Computed values

P63mc ZnO(0001)B on P-3m1 SnS2(0001), fit 2 | r²SCAN+rVV10 | W_sep 0.618 J m-2 | closest atomic contact across the interface 2.26 Å | dipole-induced potential shift at the interface -0.424 eV